Calculated properties

α-In$_2$Se$_3$-type monolayer of Ga$_2$SSe$_2$ (S-Ga-Se-Ga-Se from the bottom), the polar form is the one with its fourfold metal below, uniform polarization reversal at fixed lattice, starting with the fourfold metal below and sixfold above, s is the path length over all atoms by r2SCAN+rVV10 (remark: not checked against measurements) => z$_X$,mid − (z$_{M1}$ + z$_{M2}$)/2 at s = 0.34 Å 0.35 angstrom, z$_X$,mid − (z$_{M1}$ + z$_{M2}$)/2 at s = 0.67 Å 0.31 angstrom, z$_X$,mid − (z$_{M1}$ + z$_{M2}$)/2 at s = 1 Å 0.25 angstrom, z$_X$,mid − (z$_{M1}$ + z$_{M2}$)/2 at s = 1.33 Å 0.19 angstrom, z$_X$,mid − (z$_{M1}$ + z$_{M2}$)/2 at s = 1.65 Å 0.12 angstrom, z$_X$,mid − (z$_{M1}$ + z$_{M2}$)/2 at s = 1.97 Å 0.04 angstrom